r2SCAN+rVV10 predicts that initially clean α-Al2O3(0001) after 1:2 replacement of oxygen by bromine (2.9 O nm⁻² replaced) (surface unit cell of 1.37 nm²) (remark: a rebuilt layer, which a real surface needn't reach; from a provisional projection) has an average Br–Al ICOHP of added Br bonded to 1 Al of -7.47 eV and a mean Br-Al bond order (ICOBI) for added Br bonded to 1 Al of 1.00.